antipolar orthorhombic (Pbca) Hf0.5Zr0.5O2 with Ga on 6.25% of the cation sites and F on 3.12% of the anion sites, stress-free, one quasi-random Hf15Zr15Ga2O62F2 cell
functional: DFT (LDA)
remark: not checked against measurements
shortest edge length of the pseudo-cubic unit cell: 4.954 Å
intermediate pseudocubic lattice parameter: 5.014 Å
longest edge of the pseudocubic cell: 5.181 Å

antipolar Pbca phase of Hf0.5Zr0.5O2 with 6.25% Ti substitution on the cation sublattice, epitaxially strained to the (111) plane of the polar phase at -1% biaxial strain, in its own lowest-energy orientation, single Hf15Zr15Ti2O64 SQS
functional: r2SCAN+rVV10
remark: not checked against measurements
shortest edge length of the pseudo-cubic unit cell: 4.981 Å
intermediate pseudocubic lattice parameter: 5.035 Å
longest edge of the pseudocubic cell: 5.211 Å

isolated Cr⁰–Nb⁰ atom pair, lowest-energy state found, zero impact parameter, as a function of c.m. collision energy
functional: scalar-relativistic ωB97M-V
remark: not checked against measurements
distance of closest approach at 1 eV: 1.619 Å
distance of closest approach at 3 eV: 1.512 Å
distance of closest approach at 10 eV: 1.368 Å
distance of closest approach at 30 eV: 1.204 Å
distance of closest approach at 100 eV: 0.992 Å
distance of closest approach at 300 eV: 0.796 Å

dissociation of Ta(NH2)F* into Ta(NH)F* and H* on N-terminated ε-TaN(10-11)
functional: RPBE//rev-vdW-DF2
remark: this method puts whole depositions too far uphill
ΔE of reaction with adsorbates at infinite separation: -0.91 eV

La3 Sb5 Ti1 (P6_3/mcm, #193), r2SCAN lattice parameters and atomic positions
functional: DFT-HSE06
remark: without dispersion, so weakly bound layers or chains may lie too far apart
product of bulk resistivity and electron mean free path for current along a, with constant mean free path: 52.6 ×10⁻¹⁶ Ω m²
ρλ along the c axis at constant λ: 19.2 ×10⁻¹⁶ Ω m²
constant-mean-free-path ρλ (harmonic mean over the three principal axes): 33.3 ×10⁻¹⁶ Ω m²

zincblende GeSi, vanadium-for-germanium substitution, ordered model, q = -1, spin moment 2 μ_B, without phonon-carrier scattering, n_def = 1×10²⁰ cm⁻³
functional: PBEsol (partly with r2SCAN force constants) + T-matrix and Boltzmann transport
remark: the same calculation in r2SCAN missed its lab check on dopants that give free carriers; leaves out scattering by the defect's spin or reorientation; from a small supercell, whose images affect the defect strongly; the real, disordered material conducts heat much less well
avg. phonon-defect scattering rate (ΔM only, f = 0.5 THz): 0.0011 ns⁻¹
avg. phonon-defect scattering rate (ΔM only, f = 1 THz): 0.018 ns⁻¹
avg. phonon-defect scattering rate (ΔM only, f = 1.5 THz): 0.11 ns⁻¹
avg. phonon-defect scattering rate (ΔM only, f = 2 THz): 0.52 ns⁻¹
avg. phonon-defect scattering rate (ΔM only, f = 3 THz): 7.6 ns⁻¹
avg. phonon-defect scattering rate (ΔM only, f = 4 THz): 13 ns⁻¹

solid Co2Sn2(Me)6(C2)(CO)6 (C2 has SMILES [C-]#[C-]), molecular crystal, space group P-1, Z = 2 in the primitive cell
functional: rev-vdW-DF2
average Co-C bond distance: 1.869 Å
average Sn-C bond distance: 2.161 Å
mean bridged Co-Co distance: 2.488 Å
min. intermol. O-H dist.: 2.50 Å
min. intermol. C-H dist.: 2.85 Å
min. intermol. O-C dist.: 3.28 Å

gas-phase dissociation SnMe2(SiH3)⁺ → SnMe(SiH3)⁺ (rearranged) + CH3
functional: ωB97M-V//ωB97X-D3(BJ)
remark: not checked against measurements
dissociation energy at 0 K: 2.44 eV

monolayer MoS2, after replacing 11.5 S per nm² by O, reaction S(surface) + H2O(g) → O(surface) + H2S(g), 1.40 nm² cell
functional: r2SCAN+rVV10
remark: not checked against measurements
mean energy of reaction for building up this coverage from zero: 1.42 eV
mean energy of reaction for raising the coverage from 8.6 per nm² to this value: 1.69 eV

second intermediate in the aqueous cleavage of the Si-O bond of Si(OH)2F-OSi(OH)3 (a cluster model of SiO2) by HF with HCl, 3 further explicit waters, etchant at 1 mol/L, its parts already together, associative path; at this point: adduct
functional: B3LYP-D4/C-PCM
length of the Si–O bond to the leaving group: 1.880 Å

amorphous InGaZnO_x (In/Ga/Zn molar ratio 2/1/1), In atom (neighbours O at 2.06, 2.07, 2.08, 2.13 and 2.50 Å; nearest metal Ga at 3.11 Å; 2.34 Å from the defect) at an O vacancy (charge +1; the missing O was bonded to 3 In and 1 Zn; nearest metals In at 2.0 Å, Zn at 2.1 Å, In at 2.3 Å, In at 2.3 Å and In at 3.7 Å)
functional: LAK on r2SCAN geometries
remark: not checked against measurements; a learned potential made the glass; it may ionize in a larger cell; the isotropic part lacks core polarization; this form is never the stable one in HSE06
Fermi contact term for ¹¹⁵In: 245 MHz
principal hyperfine parameter A_ii of ¹¹⁵In (smallest in magnitude): 234 MHz
intermediate-magnitude principal value of the ¹¹⁵In hyperfine tensor: 236 MHz
principal hyperfine parameter A_ii of ¹¹⁵In (largest in magnitude): 265 MHz

nitrogen loss from adsorbed HfNBr2 (HfNBr2* → HfBr2* + N*) on the Hf/N-terminated HfN(100) slab
functional: optB88-vdW//rev-vdW-DF2
remark: this method puts whole depositions too far uphill; the program warned about an electronic state
ΔE of reaction with adsorbates at infinite separation: 2.36 eV

cubic BAs (F-43m, #216), magnesium-for-boron substitution (Mg_B), defect charge of -1
functional: DFT-PBEsol
Mg–As distance to the 4 nearest As neighbors: 2.34 Å
stretching force constant between magnesium and each of its 4 nearest arsenic atoms: 10.8 eV/Å²

LaPdCd (P-62m)
functional: DFT-r2SCAN
length of lattice vector a: 7.765 Å
unit cell dimension c: 4.123 Å

the reaction SiHF* → SiH* + F* on Si-terminated CoSi2(111)
functional: optB88-vdW//rev-vdW-DF2
remark: the same calculation in rev-vdW-DF2 missed its lab check
activation energy (E_a) relative to the adsorbed reactant state: 0.97 eV

HCl adsorbed on GaN(0001), with H on three in four of the top Ga atoms, adsorbed as the whole molecule, 0.95 per square nanometre
functional: r2SCAN+rVV10
remark: the slab has an unscreened polarization field; at best metastable, as a reacted form is lower in r2SCAN+rVV10
adsorption-induced deformation energy of the surface: 0.00 eV
E_def(adsorbate): 0.00 eV
interaction energy between the deformed adsorbate and the deformed surface: -0.13 eV
E_c^nl contribution to E_ads: -0.06 eV
ΔZPVE upon adsorption: 0.03 eV
highest-frequency harmonic mode of the adsorbate: 2795 cm-1

isolated Ca⁰–Tl⁰ atom pair, lowest-energy state found, with respect to the isolated atoms
functional: scalar-relativistic MP2
remark: not checked against measurements; lacks spin-orbit coupling, which matters here
pair interaction energy at an interatomic distance of 1 Å: 182.9 eV
pair interaction energy at an interatomic distance of 1.1 Å: 122.4 eV
pair interaction energy at an interatomic distance of 1.2 Å: 83.48 eV
pair interaction energy at an interatomic distance of 1.3 Å: 57.80 eV
pair interaction energy at an interatomic distance of 1.4 Å: 40.43 eV
pair interaction energy at an interatomic distance of 1.5 Å: 28.46 eV

splitting of surface-bound AlF into adsorbed aluminum and fluorine atoms on W(110)
functional: rev-vdW-DF2
stretched Al-F bond length in the TS geometry (bond breaking): 2.63 Å
modulus of the imaginary harmonic frequency of the transition structure on a rigid slab: 102 cm-1
Bader charge on the adsorbate in the transition state (net): 0.09 e
ΔE_ZPE‡ for the forward reaction: -0.02 eV

La-substituted polar orthorhombic ZrO2 with La on 6.25% of cation sites and 1.56% of the O sites vacant to compensate it, (111) film, in-plane biaxial strain -1%, a single quasi-random Zr30La2O63 configuration
functional: r2SCAN+rVV10
density (ρ): 6.100 g/cc
effective polar phonon wavenumber: 298 cm-1

a-In-Ga-O (cation ratio In:Ga = 2:1), O atom (bonded to 2 In and 1 Ga at 1.84 to 2.21 Å), no defects, quench #2
functional: HSE06 on r2SCAN geometries
remark: such values missed their lab check; a learned potential made the glass
electric quadrupole coupling constant C_Q of the O-17 nucleus: 6.29 MHz

low quartz (SiO2), phosphorus–hydrogen complex (P_Si–H_i), ground-state configuration in each charge state
functional: DFT-r2SCAN
remark: not checked against measurements
relaxation volume of the defect with charge 0: 4.0 Å^3
slope of the defect formation energy versus biaxial strain in the (001) plane (tensile positive) for charge state 0: -7 meV/%
strain derivative of the defect formation energy for uniaxial stress along [100] (tensile strain positive), charge state 0, minimum over defect orientations: -29 meV/%
strain derivative of the defect formation energy for uniaxial stress along [100] (tensile strain positive), charge state 0, maximum over defect orientations: 24 meV/%

Al-doped m-Hf0.5Zr0.5O2 (P21/c), 6.25 cat% Al, with 1.56% compensating O vacancies, epitaxially strained to the (001) plane of the polar phase at 0% biaxial strain, in its own lowest-energy orientation, single Hf15Zr15Al2O63 SQS
functional: DFT (LDA)
remark: not checked against measurements
calculated band gap E_g (counting any defect levels): 3.72 eV

single In atom on freestanding graphene with an alternating N/O-substituted divacancy of 4 rim atoms
functional: r2SCAN+rVV10
remark: not checked against measurements
penetration barrier through the sheet from the landing site: 2.26 eV

dissociative ionization of gaseous NiHF into NiF + H⁺ + 2 e⁻ by electron impact
functional: CCSD(T)//ωB97X-D3(BJ)
remark: not checked against measurements
0 K thermochemical threshold energy: 16.39 eV